| crystal | symmetry | system | method | result |
|---|---|---|---|---|
| Ba2BrCuO2 | R-3m, No. 166 | (10-14)-oriented surface | r2SCAN | ionization energy 3.59 eV |
| InMg2N4P | Pc, No. 7 | - | HSE06 | calculated smallest valence-to-conduction band separation at the same k-point 3.74 eV; calculated Eg (with SOC) 3.55 eV |
| shannonite dilead oxide carbonate | - | - | r2SCAN+rVV10 | bulk modulus K 31 GPa |
| AgInSe4Si | I-4, No. 82 | (301)-oriented surface | r2SCAN+rVV10 | E_surf 0.52 J/m² |
| Al2SiTe | I-42d, No. 122 | - | HSEsol | net magnetic moment μ 0.00 μ_B/atom |
| Ta2OsB2 | P4/mnc | (101) surface | the study of adsorption in BEEF-vdW (on RPBE's structures) | σ(E_ads) of CO from the BEEF-vdW ensemble 0.20 eV |
| CNZr6 | P-31c, No. 163 | tantalum dissolved at low concentration | r2SCAN | enthalpy of solution of Ta 0.34 eV; tantalum solution energy E_sol at saturation 0.34 eV; Ta impurity relaxation volume Ω_rel -5.3 Å3 |
| N5Sc3Zr2 | Immm, No. 71 | - | r2SCAN | average volume per atom 11.6 Å³ per atom |